TaWN2 [No. 25], As_N center (next to 6 Ta), 1-in-12 replacement by r²SCAN+D3(BJ) (remark: doubtful: it includes the strain energy of another functional's geometry) => substitutional energy 5.06 eV
IrCoSi2 [No. 4] by DFT-PBE => V/N 12.3 A^3/atom
Hf2GeSi3N8 [No. 6] by DFT-PBEsol (remark: doubtful) => reciprocal of the direction-averaged inverse hole effective mass 1.532 m_e
BiSbSeTe2 [No. 1] by HSE06@PBE => theoretical largest gap near EF 0.308 eV, theoretical E_gap (HOMO-LUMO) 0.308 eV
AuCuSn2 [No. 164] by DFT-PBEsol => near-Fermi-level density of states (DOS, window half-width ≈ 0.2 eV) 0.321 states/eV per atom, average Fermi velocity 11.32 10⁵ m/s, G_VRH 32.21 GPa, VRH Young's modulus 86.69 GPa, elastic stiffness constant C11 123.8 GPa, elastic stiffness constant C12 83.42 GPa
Y3In2Al2GaN8 [No. 8] by DFT-PBEsol => conduction-band effective mass 0.49 m_e
ZnSiO3 (0 0 1) surface [No. 12], 22.1 Å thick film by DFT-PBEsol => electron affinity χ 4.97 eV
NiFe, (101)-oriented film, ~10 Å thick ({111} of the parent cubic lattice) by DFT-PBEsol => magnetization M 1.70 μB per atom